Calculated properties

With optB88-vdW//rev-vdW-DF2, we obtain for the dissociation of adsorbed SiH2I2 into adsorbed SiH2I and I on the Cl-covered, Si-terminated CoSi2(111) surface (9.0 Cl nm⁻²) (1.12 nm² of surface per periodic cell) (remark: not checked against measurements; the surface itself rearranges; the layer rearranges into a higher form than its reference, and a lower one may exist; may include a further rebuilding of the surface) an energy change of the surface reaction, each species adsorbed on its own of 1.42 eV. Calculations on Sc replacing Al in the Mo(110) / a-Al2O3 / Mo(110) stack with 6.2 O atoms per nm² in excess (2.4 Å from the electrode's outer plane at interface 1, at a site bonded to 5 O, 8.9×10¹³ per cm²) with LAK (remark: one site in one model) yield a change in the electrode's Bader electron count caused by the defect of 0.02 and a Bader partial charge of Sc of 2.05 e. Calculations on the gas-phase dissociative ionization e⁻ + TaCl3(NMe2) → TaCl3⁺ + NMe2 + 2 e⁻ with CCSD(T)//ωB97X-D3(BJ) (remark: not checked against measurements) yield an E_th (thermochemical, 0 K) of 11.41 eV. With r2SCAN+rVV10//rev-vdW-DF2, we obtain for Al(CH3) on Al/Co-terminated CoAl(110) at an Al(CH3) precoverage of 7.7 per nm² (0.91 nm² of surface per periodic cell) (remark: the same calculation in rev-vdW-DF2 missed its lab check on clean surfaces; the slab's lower magnetic state isn't used) an E_form (ref. Al(s), CH4(g), H2(g)) of -0.16 eV and a change in adsorption energy relative to the clean surface (positive = weaker binding) of 0.85 eV. With rev-vdW-DF2//r2SCAN+rVV10, we obtain for the removal of one surface atom as SiH(g) on H/Si0.5Ge0.5(100)-p(2×2) (buckled dimers) at 1.6 H nm⁻², from the clean surface (simulation cell with a 1.23 nm² cross-section parallel to the surface) (remark: not checked against measurements; an upper bound; one random arrangement of the alloy) a removal energy of the most easily removed site found, with surface species providing any ligands of 5.77 eV. With r2SCAN+rVV10, we obtain for an N atom (in C2H6N; bonded to 2 C, and to Zr of the surface; N-C 1.44 to 1.45 Å, N-surface Zr 2.09 Å) of the adsorbed product of the step Hf(NMe2)3* → Hf(NMe2)2* + NMe2* (earlier: Hf(NMe2)4 dissociates at its bond to NMe2) on clean monoclinic ZrO2(-111) surface (surface coverage 0.75 nm⁻²) (remark: the product may have lower forms) a height z (z = 0 at the top heavy atom of the adsorbate-free surface) of 1.3 angstrom. Calculations on *HCOOH → *HCOO + *H on Ru(0001) predosed with chlorine to 5.9 atoms nm⁻² (1.02 nm² of surface per periodic cell) with r2SCAN+rVV10//rev-vdW-DF2 (remark: not checked against measurements) yield an energy change of the surface reaction, each species adsorbed on its own of -0.78 eV. With r2SCAN+rVV10, we obtain for the reaction Ge-O + CH3OH → Ge-OCH3 + H-O of one molecule with one Ge-O bond in a-GeO2 (for one representative 1.76 Å Ge–O bond, attacked Ge coordinated by 4 O, leaving O by 2 Ge, Ge–O–Ge angle 126°) (remark: this method missed its lab check on reaction energies; a learned potential made the glass; the attacked bond doesn't fully break) a ΔE_rxn (vs. free molecule + empty glass, negative = favourable) of 0.22 eV. With RPBE//r2SCAN+rVV10, we obtain for the reaction AsH3(g) + Cl* → AsH2* + HCl(g) (exchange with a surface group; the two bonds swap partners) at a surface Ge atom on chlorine-terminated Ge(001)-2×1 surface (cell cross-section 2.56 nm² parallel to the surface) (remark: not checked against measurements; a higher saddle may lie on the way; the saddle covers only a later part of the step) an activation barrier relative to the adsorbed state of 1.29 eV, an apparent activation energy (TS relative to the separated reactants) of 1.40 eV and an effective energy barrier including the desorption step (largest climb from any state to any later state) of 1.40 eV. With rev-vdW-DF2//r2SCAN+rVV10, we obtain for the reaction O-SiH(NMe2)(OH)* + H2O → O-SiH(OH)2* + HNMe2 (co-reactant's ligand exchange; following O-H* + SiH(NMe2)3 → O-SiH(NMe2)2* + HNMe2 and then O-SiH(NMe2)2* + H2O → O-SiH(NMe2)(OH)* + HNMe2; the grafted Si is bonded to one O of the surface) on α-cristobalite SiO2(101) with 4.9 single silanols per nm² (1.63 nm² cell) (remark: not checked against measurements) an E(pre-reaction complex) − E(surface) − E(gas-phase reactant) of -0.83 eV, an energy of reaction ΔE_r (reactants and products both separated) of 0.09 eV and an overall reaction energy at the most favourable site found (isolated reactants → isolated products) of -0.41 eV. With DFT-r2SCAN, we obtain for an O atom (bonded to 1 Ga and 2 Zn; 2.69 Å from the defect) at an O vacancy holding one H (charge -1; as H on metal; the missing O was bonded to 1 Ga and 3 Zn; nearest metals Ga at 1.7 Å, Zn at 1.9 Å, Zn at 2.1 Å, Zn at 2.3 Å and Ga at 3.5 Å) in amorphous Ga-Zn-O with Ga:Zn = 1:2 (remark: not checked against measurements; a learned potential made the glass; metals trap two of the electrons, and in HSE06 such forms are almost never as stable as charge +1; without the cell's charged background, about 0.2 eV higher per unit of positive charge; with the core hole its sign may differ) an initial-state O 1s binding energy relative to the average for oxygen in the defect-free film of -0.34 eV and an O 1s BE shift (initial state only, same atom, defective minus pristine) of -0.30 eV. Calculations on the etch step *AlCl + HCl(g) → *AlCl-Cl + H (on 1 N), where Cl is shared with Al (HCl splitting its H-Cl bond; once the site has reacted with 1 HCl) on bare AlN(10-10) (0.93 nm² cell) with r2SCAN+rVV10 (remark: the molecule first splits at other atoms; the saddle covers only a later part of the step) yield a change in outward dipole moment per cell from the initial surface to the transition state of 0.02 e Å. Calculations on the post-reaction complex of the gas-phase protolysis ZrF4 + HBr → ZrBrF3 + HF (spin-zero state) with ωB97M-V//ωB97X-D3(BJ) (remark: not checked against measurements) yield an enthalpy relative to the separated reactants at 298 K of -10.7 kJ mol⁻¹. With DFT-PBEsol, we obtain for the band of the symmetric Si-N stretch of NH bonded to two Si (mixed with the symmetric Si-C stretch of CH3 bonded to Si; rock of CH3 bonded to Si; one mode per cell) at the reacting site after the step N-H* + SiMe2(NMe2)2 → N-SiMe2(NMe2)* + HNMe2 on β-Si3N4(0001) with 6.0 NH2 and 6.0 NH per nm² (1.5 nm² cell) (remark: not checked against measurements; the product may have lower forms; less sure, as it couples to atoms that were held; rough, from few k-points) an I_IR per cell (in-plane, x + y) of 26 km/mol. With ωB97M(2) with measured sublimation enthalpies, we obtain for the reaction Ni(tmeda)Cl2(g) + 2/7 O2(g) → Ni(s) + 6/7 tmeda(g) + 2/7 HCN(g) + 4/7 CO(g) + 2 HCl(g) (tmeda: tetramethylethylenediamine) (remark: the same calculation in ωB97M-V missed its lab check) a ΔH_r at 298 K of 1.27 eV. Calculations on Os migration by the vacancy mechanism in Ta (Im-3m) (on Ta's site, paired with a vacancy of Ta) with PBEsol on r2SCAN geometries (remark: the same calculation in r2SCAN missed its lab check on differences between solutes) yield a Q with thermal equilibrium vacancies of 5.20 eV and an activation energy of diffusion at a fixed vacancy concentration of 1.92 eV.